First-principles data

ZrSi (001)/Si2N2O (110) interface by r2SCAN+rVV10 => shortest distance across 1.98 Å, interface dipole -0.99 eV
Ge→In substitution at the NiGe(001)/Ge(001) junction interface, areal density 1.03 × 10¹⁴ cm⁻² by HSE06 (remark: the contact is strongly strained; this method puts another site lower; an idealized interface; the same calculation in r2SCAN failed its lab check) => segregation energy (from the interior of Ge) -1.04 eV, segregation energy (from the interior of NiGe) -0.52 eV, partition energy (inside NiGe less inside Ge) -0.52 eV